First-principles data

LDA gives a sheet of monoclinic GaTe (C2/m) (1 layer) an EA of 3.50 eV.